Calculated properties

La2AuSb (space group P4/mmm) / PBEsol / incompressibility 68 GPa
hexagonal molybdenum tetraboride (space group P63/mmc, No. 194) / SevenNet-l3i5 (machine-learned potential) / formation enthalpy -0.2 eV per atom
tetragonal O4 Si1 W1 (space group I41md, No. 109) / r2SCAN / theoretical band gap 0.8 eV
monoclinic Al1 As2 Ga2 P1 (space group Cm, No. 8) / PET-OMat-S (machine-learned potential) / formation enthalpy -0.4 eV per atom
rhombohedral Br6 Cd1 Si1 (space group R-3, No. 148) / HSE06 (remark: doubtful: it includes the strain energy of another functional's geometry) / formation enthalpy -0.7 eV per atom
monoclinic Al1 As2 Ga2 In1 Sb2 (space group Cm, No. 8), -3% [001] uniaxial strain, lateral dimensions fixed / HSE06 / mean nearest-neighbour distance 2.507 angstrom / shortest Al nearest-neighbour distance 2.448 angstrom / longest center-to-vertex distance in the Al coordination polyhedron 2.640 angstrom
Ti2ZnN MAX phase, +2% (0001) biaxial strain / AM05 / DOS within ~0.2 eV of EF 0.476 states/eV per atom / strain energy 10.05 meV/atom / mean in-plane stress (negative in compression) 6.594 GPa
orthorhombic Cu3 Mn1 Ni4 (space group Fmm2, No. 42) / LDA / DOS within ~0.4 eV of EF 1.124 states/eV per atom / spin polarization P close to the Fermi level -14.30 % / largest on-site spin moment 3.216 Bohr magnetons
Mg4Te7O (space group R3) / rMS-RPBEl (remark: doubtful: the cell and its end members may not have kept one structure) / ΔH_mix relative to MgO2 (Pa-3) and MgTe2 (Pa-3) 50.88 meV/atom
tetragonal H4 K1 Na3 Pt2 (space group P-4m2, No. 115) / PBEsol / elastic tensor component C33 26.20 GPa / elastic tensor component C44 5.04 GPa / polycrystalline Poisson's ratio ν (Hill average) 0.325 / longitudinal sound speed in the polycrystalline material 2.667 km/s / isotropic aggregate VS 1.359 km/s / Debye temperature from elastic constants 171.9 K
orthorhombic Ba2 S3 Sr1 (space group Immm, No. 71) / PBEsol / static dielectric constant ε0 14
trigonal Cl1 F2 K3 (space group P-3m1, No. 164) / PBEsol / Debye temperature from elastic constants 289.9 K